Simulation summary

r²SCAN+rVV10 gives the reaction C10H23Si* + H2O → C10H24OSi + H* at a full inhibitor layer of (dimethylamino)dimethyl(octyl)silane (bound by SiMe2(nOct)(NMe2) + H* → SiC10H23* + C2H7N; 2.8 per nm²) on amorphous SiO2 with 4.1 OH per nm² (1.45 nm² cell) (remark: one patch of a glass that a learned potential made; the reference surface relaxed to a lower form; the slab has a lower form) a d$_{TS}$(Si–O) of the bond formed in the reaction of 1.84 Å, a d$_{TS}$(H–O) of the bond formed in the reaction of 1.51 Å, an O–H separation at the saddle point for the bond that breaks of 1.03 Å, a Si–O separation at the saddle point for the bond that breaks of 2.11 Å, a lower limit on the imaginary-mode wavenumber at the TS of 200 cm-1 and a zero-point energy correction to the transition-state energy relative to the separated reactants of 0.09 eV.